First-principles data

| Formula | Symmetry | Method | Remark | Formation energy from the elements [eV per atom] |
|---|---|---|---|---|
| YIrH6 | R-3m | PET-OMat-S (machine-learned potential) | - | -0.46 |
| WSe3 | P21/c | r²SCAN | doubtful: it includes the strain energy of another functional's geometry | -0.14 |
| aluminum niobate | P2/c | PBEsol | - | -2.94 |
| InGaI6 | C2 | SCAN | doubtful: it includes the strain energy of another functional's geometry | -0.66 |
| YIn2GaN4 | Pmm2 | r2SCAN+rVV10 | - | -0.62 |
| Cs2NaAuO | P4/mmm | SevenNet-l3i5+D3(BJ) (machine-learned potential) | - | -0.73 |
| V2MoN3 | R32 | r²SCAN | - | -1.11 |
| Ta2MoPt | Fm-3m | HSE06 | - | -0.35 |
| Mg2PH | R-3m | PET-MAD-S 1.6+D3(BJ) (machine-learned potential) | - | -0.52 |
| Pb6Se3S2 | C2/m | r2SCAN+SOC | - | -0.43 |
| KNaLiSb | R3m | PBEsol | - | -0.45 |
| GaAlSeS | P3m1 | r2SCAN+rVV10 | - | -0.86 |
| TaV5Sn6 | Immm | GAM | doubtful: it includes the strain energy of another functional's geometry | 0.12 |
| IrRhCuGa | F-43m | RPA@r2SCAN | - | -0.30 |
| LuSH | P63/mmc | r²SCAN | - | -1.69 |
| niobium dioxyfluoride | Cc | SevenNet-0+D3(BJ) (machine-learned potential) | - | -2.68 |
| MgLaSn | P4/nmm | optB86b-vdW | - | -0.61 |
| MnNbVO6 | P1 | r²SCAN | doubtful: it includes the strain energy of another functional's geometry | -2.58 |
| TaVCo2Sb2 | P-4m2 | PBEsol | - | -0.22 |
| Ca5Bi2O2 | P4/mmm | r²SCAN | - | -2.00 |
| Hf2PdAg | Fm-3m | r²SCAN | - | -0.23 |
| BePb2SSe2 | P-3m1 | r²SCAN | - | -0.46 |
| AuAgSe4 | P2/c | HSE06 | doubtful: it includes the strain energy of another functional's geometry | -0.08 |
| Rb2LiBi | Cmcm | r2SCAN+SOC | - | -0.54 |